Simulation summary

InGaZnO₄ in a low-density amorphous state at 5.53 g/cm³, Ga atom (bonded to 4 O; 3.18 Å from the defect) at interstitial H (charge -1; as H on metal; nearest metals Zn at 1.6 Å, Zn at 2.0 Å, Zn at 2.6 Å, Ga at 3.1 Å and Ga at 3.2 Å) / r2SCAN (remark: such values missed their lab check; a learned potential made the glass; usually not the lowest form at this charge) / quadrupole coupling C_Q of ⁷¹Ga 18.5 MHz / field-gradient asymmetry η 0.26